Calculated properties

crystal & space group & system & method & remark & result \\
\hline
the gas-phase ion-pair formation e⁻ + InCl(NMe2)2 → InCl(NMe2)⁻ + NMe2⁺ (rearranged) + e⁻ & - & - & B2GP-PLYP-D3(BJ)//ωB97X-D3(BJ) & not checked against measurements & 0 K thermochemical threshold energy 5.42 eV \\
monoclinic hafnium(IV) oxide & P2₁/c, No. 14 & W interstitial defect (Wᵢ), spin magnetic moments of 1 and 0 μB in charge states -3 and -4, respectively & DFT-r2SCAN & one charge is never the lowest (negative U); one charge would lose its carrier to a band; the host also self-traps holes; such values missed their lab check & luminescence band width at 0 K for capture of a hole by the defect with charge -4 0.38 eV \\
one adsorbed Pt atom on an Nb(100) substrate & - & - & transition-state theory on r2SCAN+rVV10 & this method missed its lab check on barriers & per-path rate constant for hopping in the lowest-barrier direction at 25 °C 2.3e-11 s⁻¹; per-path rate constant for hopping in the lowest-barrier direction at 100 °C 9.2e-07 s⁻¹; per-path rate constant for hopping in the lowest-barrier direction at 250 °C 0.17 s⁻¹; per-path rate constant for hopping in the lowest-barrier direction at 400 °C 140 s⁻¹ \\
fluorinated α-Al₂O₃ (0001) surface with an F coverage of 10.2 nm⁻² & - & top Al atom (originally bonded to 3 F and 3 O) carrying 1 PEt3, restructured surface, 1.37 nm² supercell & r2SCAN+rVV10 & the surface has many rebuilt forms, and lower ones may exist & q_Bader(Al) 2.55 e; total Bader charge of the ligands 0.15 e; outward relaxation of the Al atom 0.11 angstrom; shortest Al-surface bond distance, d_min 1.79 angstrom; number of remaining Al–surface bonds 5 \\
a-In-Ga-O (cation ratio In:Ga = 3:1) & - & O atom (neighbours In at 2.07 Å (which has 5 O), In at 2.13 Å (6 O), In at 2.14 Å (5 O)), defect-free, melt-quenched sample 8, broadened by 1 eV, energy scale aligned to the experimental peak of ZnO & LAK with a full core hole on r2SCAN geometries & not checked against measurements; a learned potential made the glass & σ_peak (O K-edge absorption, 1st of 4 peaks) 0.98 Mb; O K-edge absorption cross section at the 2nd of 4 peaks 0.54 Mb; O K-edge NEXAFS cross section at the 3rd of 4 maxima 0.67 Mb; O K-edge absorption cross section at the 4th of 4 peaks 0.41 Mb \\
amorphous phase of InGaZnO₄ (270 K/ps quench) & - & O atom (neighbours Ga at 1.93 Å (which has 5 O), Zn at 2.03 Å (5 O), In at 2.12 Å (6 O), In at 2.28 Å (6 O)), defect-free cell from quench 5, reconstructed into a lower-energy geometry, 1 eV spectral smearing, energy scale anchored to the experimental peak of ZnO & LAK with a full core hole on r2SCAN geometries & not checked against measurements; a learned potential made the glass & σ_peak (O K-edge absorption, 1st of 3 peaks) 1.39 Mb; O K-edge absorption cross section at the 2nd of 3 peaks 0.61 Mb; O K-edge NEXAFS cross section at the 3rd of 3 maxima 0.70 Mb \\
MnCl2(10-14) & - & reaction Mn* + CH3CN(g) → Mn(CH3CN)* at a top Mn atom (originally bonded to 5 Cl), 1.58 nm² cell & r2SCAN+rVV10 & not checked against measurements & energy change on ligand uptake -0.88 eV \\
ordered Hf₀.₅Zr₀.₅O₂ & Pc, No. 7 & W–vacancy defect pair (WHf–VO), polar orthorhombic phase, Hf and Zr in alternate (001) planes, charge 0, spin 1, on the O site with 2 Hf and 2 Zr at a mean 2.19 Å, about C1 symmetry, nucleus: W with 6 O at 2.07 to 2.17 Å, part of the defect and with the most spin & DFT-HSE06 & transition-metal guests' couplings missed their lab check; the orbital term is left out, and may be large; the isotropic part lacks core polarization; in a test radical the isotropic part was over 25% off the all-electron value & anisotropic ¹⁸³W hyperfine coupling constant b (A∥ = a + 2b) 7.24 MHz \\
β-phase Si₃N₄(0001) with surface densities of 6.0 nm⁻² for fluorine and 6.0 nm⁻² for NH & - & ligand transfer F* + Hacac → acac* + HF, which hands acac to a top Si atom (originally bonded to 3 N and 1 F), in-plane supercell area: 1.50 nm2 & ωB97M-V//r2SCAN+rVV10 & r2SCAN+rVV10 missed its lab check on barriers & activation energy from the adsorbed state 2.06 eV; TS energy relative to separated reactants 1.48 eV; reverse reaction barrier with the products still adsorbed 1.26 eV; highest overall barrier between any state and a later state, with the desorption step counted 2.06 eV \\
H* on Mo(321) with 14.4 pre-adsorbed NH* per nm² & - & periodic surface cell of 1.11 square nanometres & rev-vdW-DF2 & the search may have missed a lower arrangement of the layer & net Bader charge of the adsorbate -0.40 e; change in work function due to adsorption -0.08 eV; highest-frequency harmonic mode of the adsorbate 1330 cm^-1 \\
a-Ga-Zn-O (cation ratio Ga:Zn = 1:1) & - & O atom (bonded to 1 Ga and 3 Zn; 2.86 Å from the defect) at an O vacancy holding one H (charge +1; as H on metal; the missing O was bonded to 1 Ga and 2 Zn; nearest metals Zn at 2.0 Å, Ga at 2.1 Å, Zn at 2.3 Å, Ga at 2.9 Å and Ga at 3.2 Å) & DFT-r2SCAN & not checked against measurements; a learned potential made the glass; without the cell's charged background, about 0.2 eV higher per unit of positive charge; with the core hole its sign may differ & initial-state O 1s binding energy relative to the average for oxygen in the defect-free film 0.73 eV; O 1s binding energy shift without final-state effects, relative to the same atom in the absence of the defect 0.39 eV \\
non-crystalline SiO₂ with 1 mol of OH per 6 mol of Si (simulation cell Si₃₆O₇₅H₆) & - & reaction Si-OH + H2S → Si-SH + H2O of one molecule with one Si-OH bond, at a representative 1.61 Å Si–O bond, with the attacked Si coordinated by 4 O, and the leaving O by 1 H and 1 Si at 120° to that bond & rev-vdW-DF2 on r2SCAN+rVV10 geometries & not checked against measurements; the glass is a bond-switching model & pre-reactive complex energy relative to the separated reactants (free molecule and empty glass) -0.43 eV \\
anatase TiO2 & I41/amd & Al on Ti's site next to interstitial H, charge +1, spin 1/2, about Cs symmetry, nucleus: Ti with 6 O at 1.85 to 2.08 Å, 2.08 Å from the atom with the most spin & r2SCAN on HSE06 geometries & a lower, rearranged state exists; in a test radical the isotropic part was over 25% off the all-electron value & ⁴⁷Ti Fermi contact term a_iso 4.80 MHz; ⁴⁷Ti anisotropic hyperfine coupling b (A∥ = a + 2b) -0.24 MHz \\
elemental ruthenium (Ru) & P6₃/mmc, No. 194 & titanium atoms randomly occupying ruthenium lattice sites, c = 6.2/100 per lattice site, no phonons, direction-averaged & r2SCAN + Kubo-Greenwood on PBEsol geometries & - & electrical resistivity in the T → 0 limit 24.3 μΩ-cm; ρ_res/c (c = defect concentration) 3.9 μΩ cm per % of sites \\
Cu₃Al & Pmmn, No. 59 & free-standing [001] NW (diameter 0.64 nm), 12-atom periodic unit of composition Al₃Cu₉, a shorter than b, T = 300 K, axial transport & PBEsol on rescaled r2SCAN geometries & not checked against measurements; partly reconstructed from the ideal cut & ballistic conductance for a Fermi level shift of -0.2 eV 3.06 G₀; ballistic conductance for a Fermi level shift of -0.1 eV 3.58 G₀; ballistic conductance for a Fermi level shift of +0.1 eV 2.89 G₀; ballistic conductance for a Fermi level shift of +0.2 eV 3.57 G₀ \\
amorphous Si4O5N2 & - & reaction Si-N + HBr → Si-Br + H-N of one molecule with one Si-N bond, at one 1.73 Å bond picked as typical, with the attacked Si bonded to 3 O and 1 N, and the leaving N to 3 Si at angles of 111° and 117° to the bond & r2SCAN+rVV10 & a learned potential made the glass & calculated HOMO–LUMO gap at Γ of the initial molecule-free cell 4.91 eV; calculated cell bandgap at the Γ point with the molecule adjacent, prior to reaction 4.90 eV \\
abstraction reaction Co(TMEDA)Cl₂ + NH₂ -> Co(CH₃N(CH₃)CH₂CHN(CH₃)CH₃)Cl₂ + NH₃ (gas phase) & - & tmeda: tetramethylethylenediamine & ωB97M-V//ωB97X-D3(BJ) & spin-contaminated & Eckart tunneling correction factor for the highest transition state at 100 °C 1.1; Eckart tunneling correction factor for the highest transition state at 200 °C 1.1; Eckart tunneling correction factor for the highest transition state at 300 °C 1.1; Eckart tunneling correction factor for the highest transition state at 400 °C 1 \\
adsorbed SiH₃SiH₂SiH₂ on Si-terminated TaSi₂(10-12) carrying 9.2 pre-adsorbed Cl per nm² & - & periodic surface cell of 1.53 square nanometres & rev-vdW-DF2 & the surface itself rearranges; the layer rearranges into a higher form than its reference, and a lower one may exist; the layer has a lower arrangement that the search missed; may include a further rebuilding of the surface; the layer is metastable & shortest silicon-silicon bond from adsorbate to surface 2.31 angstrom; shortest Si-Ta distance (adsorbate Si, surface Ta) 2.92 angstrom; shortest H-Ta distance (adsorbate H, surface Ta) 1.93 angstrom; shortest H-Si distance (adsorbate H, surface Si) 1.80 angstrom; r_max(Si–H), adsorbate-internal bonds 1.64 angstrom; maximum Si-Si bond length within the adsorbate 2.39 angstrom \\
rhombohedral diantimony tritelluride & R-3m, No. 166 & K interstitial defect (Kᵢ) & DFT-HSE06 & a lower state may be missing; this method missed its lab check & most positive thermodynamically stable charge state 1 e; lowest stable charge state 0.00 e \\
amorphous Al3O3N & - & reaction Al-O + H2 → Al-H + H-O of one molecule with one Al-O bond, at one 1.78 Å bond picked for a low product, with the attacked Al bonded to 4 O and 1 N, and the leaving O to 3 Al at angles of 131° and 134° to the bond & r2SCAN+rVV10 & a learned potential made the glass & ΔE_ZPE (free gas + empty glass → pre-reactive complex) 0.20 eV \\
solid Al(hmds)2(C7H13N)H (C7H13N has SMILES C1CN2CCC1CC2) & - & molecular crystal, space group P-1, 2 formula units per primitive cell, hypothetical packing copied from the Ga analogue & r2SCAN+rVV10//rev-vdW-DF2 & the same calculation in rev-vdW-DF2 missed its lab check on differences between like compounds & E_sub (no ZPE or thermal corrections) 146.7 kJ/mol; sublimation enthalpy ΔH_sub at 298 K 144.2 kJ/mol \\
amorphous In-Ga-Zn oxide (In:Ga:Zn = 1:4:1) & - & O atom (neighbours Zn at 1.88 Å (which has 4 O), Ga at 1.88 Å (4 O), Ga at 1.90 Å (5 O); 2.03 Å from the defect) at an O vacancy (charge +2; the missing O was bonded to 1 In, 2 Ga and 1 Zn; nearest metals Ga at 1.9 Å, Zn at 2.2 Å, In at 2.3 Å, Ga at 2.4 Å and Ga at 3.5 Å) & DFT-r2SCAN & such values missed their lab check; a learned potential made the glass; includes a lasting rearrangement of the glass & ¹⁷O quadrupole coupling constant (C_Q) 6.30 MHz; quadrupolar asymmetry 0.39 \\
amorphous Ga-Zn oxide (Ga:Zn = 1:5) & - & Zn atom (bonded to 4 O; 2.38 Å from the defect) at interstitial H (charge -1; as a hydroxyl; nearest metals Zn at 2.4 Å, Zn at 2.5 Å, Zn at 2.5 Å, Zn at 2.6 Å and Ga at 2.8 Å) & DFT-r2SCAN & not checked against measurements; a learned potential made the glass; metals trap two of the electrons, and in HSE06 such forms are almost never as stable as charge +1; includes a lasting rearrangement of the glass; without the cell's charged background, about 0.2 eV higher per unit of positive charge; with the core hole its sign may differ & initial-state Zn 1s binding energy relative to the average for zinc in the defect-free film 0.02 eV; Zn 1s binding energy shift without final-state effects, relative to the same atom in the absence of the defect 0.20 eV \\
beta-Ga2O3 & C2/m & Cl on O's site next to Li on Ga's site, charge 0, spin 1/2, on the Ga site with 4 O at a mean 1.84 Å and the O site with 3 Ga at a mean 1.91 Å, about C1 symmetry, nucleus: Ga with 4 O at 1.82 to 1.89 Å, 1.89 Å from the atom with the most spin & r2SCAN on HSE06 geometries & the isotropic part lacks core polarization; in a test radical the isotropic part was over 25% off the all-electron value & A_iso(⁶⁹Ga) -77.9 MHz; Ga-69 dipolar hyperfine constant A_dip (A∥ = A_iso + 2A_dip) 1.51 MHz \\
substitutional Pd at a lattice site 4.0 Å below the ferromagnetic Ni(111) surface & - & - & RPBE on rescaled rev-vdW-DF2 geometries & the same calculation in rev-vdW-DF2 missed its lab check on pure metals & substitution energy of Pd for Ni relative to solid Pd and ferromagnetic bulk Ni 0.22 eV \\
interstitial O near SiO₂-covered polar faces of GaN & - & 3.0 Å into the GaN from interface 1, the Ga face, (0001), of GaN against SiO2, bonded to 4 Ga at charge +2, bonded to 3 Ga + 1 N at charge 0 & HISS & one site in one model; includes a wider rearrangement of the stack; the defect moves or rebonds away from this site; the same calculation in HSE06 missed its lab check & defect effective U parameter centered on charge state +1 1.01 eV \\
amorphous In-Ga-Zn-O (In:Ga:Zn = 4:1:1) & - & In atom (bonded to 7 O; 2.95 Å from the defect) at interstitial H (charge -1; as H on metal; nearest metals Zn at 1.6 Å, In at 1.9 Å, Ga at 2.8 Å, In at 2.9 Å and Ga at 3.0 Å) & LAK on r2SCAN geometries & such values missed their lab check, which had only other elements; a learned potential made the glass; usually not the lowest form at this charge; includes a lasting rearrangement of the glass & QCC C_Q for In-115 236 MHz \\
rocksalt magnesium monoxide & - & Sc–Ti defect pair (ScMg–TiMg), charge +1, spin 1, about C2v symmetry, nucleus: O with 1 Sc at 2.13 Å and 5 Mg at 2.13 Å, 4.65 Å from the atom with the most spin, mean of 2 alike & r2SCAN on HSE06 geometries & - & electric quadrupole interaction constant eQV_zz/h of O-17 -0.22 MHz; net unpaired spin inside the atomic Voronoi polyhedron 0.007 electrons \\
amorphous In-Ga oxide (In:Ga = 2:1) & - & Ga atom (bonded to 5 O; 2.46 Å from the defect) at an O vacancy holding one H (charge +1; as H on metal; the missing O was bonded to 2 In and 2 Ga; nearest metals Ga at 2.0 Å, In at 2.0 Å, In at 2.2 Å, Ga at 2.5 Å and Ga at 3.7 Å) & DFT-r2SCAN & not checked against measurements; a learned potential made the glass; without the cell's charged background, about 0.2 eV higher per unit of positive charge; with the core hole its sign may differ & initial-state Ga 1s binding energy relative to the average for gallium in the defect-free film 0.27 eV; Ga 1s binding energy shift without final-state effects, relative to the same atom in the absence of the defect 0.10 eV \\
amorphous In-Zn oxide (In:Zn = 1:3) & - & In atom (bonded to 6 O at 2.14 to 2.30 Å), defect-free, quenched sample 7 & LAK on r2SCAN geometries & such values missed their lab check, which had only other elements; a learned potential made the glass & QCC C_Q for In-115 -170 MHz \\
Si₀.₅Ge₀.₅(001)/SiO₂ interface with Si₀.₅Ge₀.₅ pseudomorphically strained to Si & - & Si dangling bond (backed by two Si and one Ge, a model of the Pb1 centre) with added F near the interface, z = 1.0 Å into Si₀.₅Ge₀.₅, with z = 0 at interface 1 & DFT-HSE06 & one site in one model; shallow levels aren't counted; a lower structure may be missing & stable charge state q for EF anywhere in the Si₀.₅Ge₀.₅ band gap 0.00 e \\
H interstitial near the SiO₂/Si(001) interface (model 2) & - & on the a-SiO₂ side, 3.9 Å from interface 1, bonds to H: 1 at charge +1, 1 at charge -1 & TASK & one site in one model; one charge is only metastable; its rebonding leaves an atom further out short of a bond; the defect moves or rebonds away from this site; the same calculation in HSE06 missed its lab check & defect level (+1/0) above EV of silicon -0.03 eV \\